HSEsol run on monoclinic HfO2, In-Li pair (In_Hf–Li_i), most favourable atomic arrangement for each defect charge (remark: not checked against measurements) finished: lowest principal value of the force dipole tensor at defect charge q = 0 (positive when it dilates the crystal) = 2.1 eV, median of the three elastic dipole tensor eigenvalues for the defect with charge 0 (positive when the crystal tends to expand) = 4.7 eV, elastic dipole tensor, max. principal value (q = 0, > 0 for expansion) = 10.9 eV